{"formula": "tetragonal VPt12Al3", "sg": "P4/mmm", "xc": "r²SCAN", "cell volume per atom [Å^3/atom]": 14.7}
{"formula": "cubic Ba2SrWO6", "sg": "Pn-3", "xc": "r²SCAN", "cell volume per atom [Å^3/atom]": 15.9}
{"formula": "orthorhombic ordered Hg0.5Cd0.5Se", "sg": "Pmn21", "xc": "r²SCAN+rVV10", "cell volume per atom [Å^3/atom]": 28.7}
{"formula": "monoclinic Na3La2US6", "sg": "C2/m", "xc": "r²SCAN", "cell volume per atom [Å^3/atom]": 25.1}
{"formula": "trigonal TlCaUBr6", "sg": "P-31c", "xc": "r²SCAN+U", "cell volume per atom [Å^3/atom]": 38.7}
{"formula": "rhombohedral Tl2Ca(CO3)2", "sg": "R-3m", "xc": "r²SCAN+rVV10", "cell volume per atom [Å^3/atom]": 14.5}
{"formula": "triclinic Ac2AgOsO8", "sg": "P-1", "xc": "r²SCAN", "cell volume per atom [Å^3/atom]": 14.2}
{"formula": "rhombohedral KTlBa2I6", "sg": "R3", "xc": "r²SCAN+rVV10", "cell volume per atom [Å^3/atom]": 50.6}
{"formula": "LaY2S3", "sg": "P-3m1", "xc": "r²SCAN", "cell volume per atom [Å^3/atom]": 22.5}
{"formula": "tetragonal LaPd4Ga2", "sg": "P42/mnm", "xc": "r²SCAN", "cell volume per atom [Å^3/atom]": 17.7}
{"formula": "tetragonal NbAu2Zn3", "sg": "P4/mmm", "xc": "r²SCAN", "cell volume per atom [Å^3/atom]": 15.7}
{"formula": "La2NiIr4P3", "sg": "P-4m2", "xc": "r²SCAN", "cell volume per atom [Å^3/atom]": 16.9}
{"formula": "tetragonal LuCu4Al8", "sg": "I4/mmm", "xc": "r²SCAN", "cell volume per atom [Å^3/atom]": 14.8}
{"formula": "RaAl2Si2O8", "sg": "P-3", "xc": "r²SCAN", "cell volume per atom [Å^3/atom]": 15.1}
{"formula": "monoclinic LiSeF5", "sg": "Cc", "xc": "r²SCAN", "cell volume per atom [Å^3/atom]": 14.0}
{"formula": "tetragonal GdRu2SiP", "sg": "I4mm", "xc": "r²SCAN", "cell volume per atom [Å^3/atom]": 16.2}